First-principles data

According to PET-MAD-S 1.6 (machine-learned potential), a neutral phosphorus vacancy (V_{P}) (site 2 of 4) in Cu4GaP10 [R3m] (30-atom cell, chemical potentials of the pure elements) has a defect formation energy of 1.50 eV.
At the DFT-PBEsol level, neutral interstitial nitrogen (N_{i}) in Yb5Ag3 [Fmmm] (Yb-rich limit, 32-atom supercell) (remark: doubtful) shows a defect formation energy of -2.33 eV.